- NiCu$_{2}$Mo (P4/mmm), at the lattice parameters of MoRu$_{2}$Ni: DFT (r2SCAN) mean NN distance 2.637 Å, average of the 12 shortest interatomic distances from the Cu site 2.655 Å